Calculated properties

We ran BEEF-vdW on rescaled rev-vdW-DF2 geometries on inward diffusion of S at the Ti(0001) surface (1.9 S atoms/nm², from its most stable site up to 2.15 Å deep to that 2.15 to 4.3 Å deep) (remark: not checked against measurements; magnetic, but relaxed without spin) and found that its ZPE-uncorrected overall barrier is 1.35 eV.
When outward diffusion of O at the W(100) surface (1.2 O atoms/nm², from its most stable site 2.15 to 4.3 Å deep to that up to 2.15 Å deep) is calculated with RPBE on rescaled rev-vdW-DF2 geometries (remark: the same calculation in rev-vdW-DF2 missed its lab check), the ZPE-uncorrected overall barrier is 0.10 eV.
We ran r²SCAN+rVV10 on rescaled rev-vdW-DF2 geometries on O diffusing outward at the Si-terminated (112) surface of WSi2 (tetragonal) (4.8 at./nm² of adsorbed O (4 per simulation cell), weakest-bound atom migrating from the deeper (2.15–4.3 Å) to the shallower (≤ 2.15 Å) subsurface region, most stable site in each, others as surface spectators) (remark: not checked against measurements; a lower route may have been missed) and found that its ZPE-uncorrected overall barrier is 0.76 eV.
When inward diffusion of O at the Si-terminated ZrSi2(021) surface (axes c < a < b, the most weakly bound atom of an adsorbed layer of 4.9 O atoms/nm² (3 per cell), with the others left on the surface, from its most stable site on the surface to that up to 2.58 Å deep) is calculated with RPBE on rescaled rev-vdW-DF2 geometries (remark: not checked against measurements), the ZPE-uncorrected overall barrier is 1.92 eV.
We ran BEEF-vdW on rescaled rev-vdW-DF2 geometries on outward diffusion of N at the Si/Ti-terminated Ti5Si3(0001) surface (2.1 N atoms/nm², from its most stable site up to 2.15 Å deep to that on the surface) (remark: not checked against measurements) and found that its ZPE-uncorrected overall barrier is 2.12 eV.
We ran BEEF-vdW on rescaled rev-vdW-DF2 geometries on outward F diffusion at TiSi(210) (Si/Ti termination) (axes b < c < a, 1.0 F atoms/nm², from its most stable site up to 2.15 Å deep to that on the surface) (remark: not checked against measurements; a host atom moved far off its site) and found that its ZPE-uncorrected overall barrier is 0.38 eV.
When the ligand transfer F* + BI3 → I* + BFI2, which hands I to a top Zn atom (originally bonded to 4 F and 1 O) on fluorinated wurtzite ZnO(10-10), with 11.9 F per nm² (1.34 nm² cell) is calculated with rev-vdW-DF2//r²SCAN+rVV10 (remark: r2SCAN+rVV10 missed its lab check on barriers; a higher saddle may lie on the way; the product has a lower form; the surface is metastable, as it has a lower form), the overall barrier including desorption (largest rise from any state to a later one) is 0.59 eV.
We ran RPBE//r²SCAN+rVV10 on the ligand transfer F* + Al(CH3)3 → CH3* + AlF(CH3)2, which hands CH3 to the added Al atom (originally bonded to 5 F; already with 2 CH3 in place of as many F) on α-AlF3(01-12) with one extra AlF3 formula unit (in-plane supercell area: 1.92 nm2) (remark: r2SCAN+rVV10 missed its lab check on barriers; a lower path may exist; other bonds change too; the product has a lower form; the saddle may be that of another motion) and found that its overall barrier including desorption (largest rise from any state to a later one) is 2.16 eV.
We ran rev-vdW-DF2//r²SCAN+rVV10 on the ligand transfer Cl* + Hacac → acac* + HCl, which hands acac to a top Ga atom (originally bonded to 3 N and 2 Cl) on GaN(0001) with 3 Cl per 4 outermost Ga atoms (in-plane supercell area: 1.05 nm2) (remark: r2SCAN+rVV10 missed its lab check on barriers; a higher saddle may lie on the way; includes a rearrangement after desorption; other bonds change too; the polar slab has an unscreened field) and found that its overall barrier including desorption (largest rise from any state to a later one) is 1.24 eV.
When the etch step (*O)2SiF2 + HCl(g) + NH3(g) → (*O)SiClF2 + *OH + NH3(g) (HCl breaking the Si-O back bond, with NH3 as the proton's relay) on low-quartz SiO2 (0001) surface covered with geminal silanols at 9.7 OH groups per nm² (lateral cell size: 1.44 nm²) is calculated with HSE06-D3(BJ)//r²SCAN+rVV10 (remark: r2SCAN+rVV10 missed its lab check on barriers; a better way to the gas may need less; a higher saddle may lie on the way; a proton is already shared or passed in the adsorbed state; the saddle covers only a later part of the step), the overall energy barrier (largest increase from any state to a subsequent one, including desorption) is 2.21 eV.
We ran ωB97M-V//r²SCAN+rVV10 on the reaction S-H* + Ti(NMe2)4 → S-Ti(NMe2)3* + HNMe2 (first ligand exchange) on sphalerite-type ZnS(110) carrying one H2S per surface Zn atom, one in three dissociated to SH and H (1.22 nm² simulation cell) (remark: r2SCAN+rVV10 missed its lab check on barriers; no saddle was found; the barrier from the intact adsorbed state is unknown; the reference surface relaxed to a lower form) and found that its overall energy barrier including desorption (largest rise from any state to a later one) is 0.82 eV.
We ran RPBE//r²SCAN+rVV10 on the ligand transfer F* + BCl3 → Cl* + BFCl2, which hands Cl to the added Zr atom (originally bonded to 6 F) on β-ZrF4(100) with one added ZrF4 unit (1.54 nm² cell) (remark: r2SCAN+rVV10 missed its lab check on barriers; a more strongly bound state lies off this path) and found that its overall barrier including desorption (largest rise from any state to a later one) is 0.43 eV.
We ran RPBE//r²SCAN+rVV10 on the ligand transfer F* + TiCl4 → Cl* + TiFCl3, which hands Cl to a top Ca atom (originally bonded to 7 F) on CaF2(111) facet (in-plane supercell area: 1.52 nm2) (remark: r2SCAN+rVV10 missed its lab check on barriers; a higher saddle may lie on the way; a more strongly bound state lies off this path) and found that its overall barrier including desorption (largest rise from any state to a later one) is 1.17 eV.
When the etch step *ZrF4 + *O + HF(g) + HF(g) → *ZrF4-F + *O-H + HF(g) (HF splitting its H-F bond over ZrF4 and O, with a second HF as the proton's relay) on fluorinated monoclinic ZrO2(-111), with 18.0 F per nm² (initial-state d(Zr–O) = 1.97, 1.99, 2.24 Å, d(Zr–F) = 2.02, 2.07, 2.16, 2.36 Å, 1.33 nm² surface cell) is calculated with rev-vdW-DF2//r²SCAN+rVV10 (remark: not checked against measurements; a better way to the gas may need less; the surface is metastable, as it has a lower form), the overall energy barrier (largest increase from any state to a subsequent one, including desorption) is 1.66 eV.
We ran HSE06-D3(BJ)//r²SCAN+rVV10 on the etch step (*Ge)(*GeH)2Ge• + Cl2(g) → (*Ge)(*GeH)2GeCl + Cl(g) (the dangling bond taking Cl from Cl2) on H-Ge(110) surface with each top Ge atom singly terminated (lateral cell size: 1.36 nm²) (remark: this method missed its lab check on barriers; no saddle was found; other bonds change too; semilocal DFT tends to lower or remove radicals' barriers; the barrier from the intact adsorbed state is unknown) and found that its overall energy barrier (largest increase from any state to a subsequent one, including desorption) is 1.48 eV.
When O diffusion away from the bulk at the Al-terminated NiAl(100) surface (1.5 O atoms/nm², from the lowest-energy site at a depth of 2.15–4.3 Å to the lowest-energy site within 2.15 Å below the surface) is calculated with BEEF-vdW on rescaled rev-vdW-DF2 geometries (remark: not checked against measurements), the ZPE-uncorrected overall barrier is 0.05 eV.
When the reaction O-H* + SnBr4 → O-SnBr3* + HBr (first ligand exchange) on OH-terminated β-Ga2O3(010) with 5.8 terminal OH/nm² plus 5.8 bridging OH/nm² (1.37 nm² simulation cell) is calculated with rev-vdW-DF2//r²SCAN+rVV10 (remark: r2SCAN+rVV10 missed its lab check on barriers; a higher saddle may lie on the way; a lower path may exist; the path ends above the lowest product, and the step's own rise may be far lower), the overall energy barrier including desorption (largest rise from any state to a later one) is 1.45 eV.
When the ligand transfer F* + HCl → Cl* + HF, which hands Cl to a top Sc atom (originally bonded to 6 F) on ScF3(100) surface at a six-coordinate site (in-plane supercell area: 1.62 nm2) is calculated with RPBE//r²SCAN+rVV10 (remark: r2SCAN+rVV10 missed its lab check on barriers; a barrierless path may exist; a higher saddle may lie on the way; a lower path may exist; a more strongly bound state lies off this path), the overall barrier including desorption (largest rise from any state to a later one) is 0.74 eV.
When diffusion of subsurface H toward the Mo(111) surface (H coverage 15.5 atoms/nm² (8 per cell), most weakly bound atom moving from its most stable subsurface site (depth ≤ 2.15 Å) to its most stable surface site, the rest staying adsorbed) is calculated with r²SCAN+rVV10 on rescaled rev-vdW-DF2 geometries (remark: not checked against measurements; a lower route may have been missed), the ZPE-uncorrected overall barrier is 0.15 eV.
When inward migration of carbon at the Al/Ru-terminated (110) surface of RuAl (C areal density 1.3 nm⁻², initial state: most stable surface site, final state: most stable subsurface site no deeper than 2.15 Å) is calculated with BEEF-vdW on rescaled rev-vdW-DF2 geometries (remark: not checked against measurements), the ZPE-uncorrected overall barrier is 1.28 eV.
We ran rev-vdW-DF2 on C diffusion toward the bulk at the Sc-terminated ScSi(010) surface (axes c < a < b, 1.7 C atoms/nm², from its most stable site up to 2.15 Å deep to that 2.15 to 4.3 Å deep) (remark: not checked against measurements; a host atom moved far off its site) and found that its ZPE-uncorrected overall barrier is 1.65 eV, its zero-point energy (ZPE) contribution to the activation barrier is 0.02 eV and its ν0(300 °C) is 3.4e+12 s⁻¹.
We ran r²SCAN+rVV10 on the ligand transfer F* + Sn(acac)2 → acac* + SnF(acac), which hands acac to the added Zn atom (originally bonded to 5 F) on ZnF2(110) surface with one added formula unit of ZnF2 (in-plane supercell area: 1.65 nm2) (remark: this method missed its lab check on barriers; a higher saddle may lie on the way; a lower path may exist; a more strongly bound state lies off this path; the saddle covers only a later part of the step) and found that its overall barrier including desorption (largest rise from any state to a later one) is 1.04 eV.
We ran r²SCAN+rVV10 on rescaled rev-vdW-DF2 geometries on outward C diffusion at NiSi(010) (Ni/Si termination) (axes b < a < c, 1.7 C atoms/nm², from its most stable site up to 2.15 Å deep to that on the surface) (remark: not checked against measurements; a host atom moved far off its site; the saddle leads to a state with a displaced host atom) and found that its ZPE-uncorrected overall barrier is 0.76 eV.
When O diffusion toward the bulk at the Si/Ti-terminated (131) face of TiSi2 in the C54 phase (axes a < b < c, the most weakly bound atom of an adsorbed layer of 5.4 O atoms/nm² (4 per cell), with the others left on the surface, from its most stable site on the surface to that up to 2.15 Å deep) is calculated with rev-vdW-DF2 (remark: not checked against measurements; a lower route may have been missed; the saddle leads to a state with another adatom moved), the ZPE-uncorrected overall barrier is 1.70 eV, the zero-point energy (ZPE) contribution to the activation barrier is -0.02 eV and the ν0(300 °C) is 6e+12 s⁻¹.
When the ligand transfer F* + SiHCl(CH3)2 → Cl* + SiHF(CH3)2, which hands Cl to a top Hf atom (originally bonded to 6 F) on amorphous HfOF2 (1.39 nm² cell) is calculated with r²SCAN+rVV10 (remark: this method missed its lab check on barriers; a higher saddle may lie on the way; a more strongly bound state lies off this path; one site of one small amorphous model; the barrier may be largely the molecule's release from another site), the overall barrier including desorption (largest rise from any state to a later one) is 1.03 eV.
We ran r²SCAN+rVV10 on the reaction O-TaCl4* + H2O → O-TaCl3(OH)* + HCl (co-reactant's ligand exchange; following O-H* + TaCl5 → O-TaCl4* + HCl; the grafted Ta is bonded to two O of the surface) on hydroxylated monoclinic HfO2(001), with 7.6 bridging OH per nm² (1.06 nm² cell) (remark: this method missed its lab check on barriers; a higher saddle may lie on the way; other bonds change too; the barrier may be largely the molecule's release from another site; the path ends above the lowest product, and the step's own rise may be far lower) and found that its overall energy barrier including desorption (largest rise from any state to a subsequent one) is 1.48 eV.
We ran rev-vdW-DF2 on inward diffusion of F at the Al-terminated θ-CuAl2(001) surface (1.4 F atoms/nm², from its most stable site up to 2.15 Å deep to that 2.15 to 5 Å deep) (remark: not checked against measurements) and found that its ZPE-uncorrected overall barrier is 0.53 eV, its zero-point energy (ZPE) contribution to the activation barrier is -0.02 eV and its ν0(300 °C) is 5.5e+12 s⁻¹.
When the ligand transfer F* + TiCl4 → Cl* + TiFCl3, which hands Cl to a top Ga atom (originally bonded to 5 F) on GaF3(01-12), fivefold site (in-plane supercell area: 2.01 nm2) is calculated with RPBE//r²SCAN+rVV10 (remark: r2SCAN+rVV10 missed its lab check on barriers; a more strongly bound state lies off this path; no saddle was found; the ligand ends on another atom), the overall barrier including desorption (largest rise from any state to a later one) is 0.41 eV.
We ran rev-vdW-DF2//r²SCAN+rVV10 on the ligand transfer F* + AlCl(CH3)2 → Cl* + AlF(CH3)2, which hands Cl to a top Hf atom (originally bonded to 6 F) on HfF4(-111) (1.78 nm² cell) (remark: r2SCAN+rVV10 missed its lab check on barriers; a higher saddle may lie on the way; a lower path may exist; a more strongly bound state lies off this path) and found that its overall barrier including desorption (largest rise from any state to a later one) is 1.35 eV.
We ran r²SCAN+rVV10 on the etch step *OH + *OH → *O + H2O(g) (H2O forming from OH and a neighbouring OH; once the site has reacted with 2 HF) on bare tetragonal SrTiO3(001), TiO2-ended (1.21 nm² cell) (remark: not checked against measurements; a higher saddle may lie on the way; the initial surface may have a lower form) and found that its overall barrier including desorption (largest rise from any state to a later one) is 1.33 eV.
We ran r²SCAN+rVV10 on the reaction O-H* + Nb(OEt)5 → O-Nb(OEt)4* + EtOH (first ligand exchange) on hydroxylated α-Al2O3(0001) with 15.3 bridging OH per nm² (computational cell spanning 1.37 nm^2) (remark: this method missed its lab check on barriers; the path ends above the lowest product, and the step's own rise may be far lower) and found that its overall energy barrier including desorption (largest rise from any state to a subsequent one) is 1.62 eV.
When outward diffusion of O at the Mo/Si-terminated tetragonal MoSi2(110) surface (1.9 O atoms/nm², from its most stable site up to 2.15 Å deep to that on the surface) is calculated with rev-vdW-DF2 (remark: not checked against measurements; a host atom moved far off its site), the ZPE-uncorrected overall barrier is 0.00 eV, the zero-point energy (ZPE) contribution to the activation barrier is -0.02 eV and the ν0(300 °C) is 5.9e+12 s⁻¹.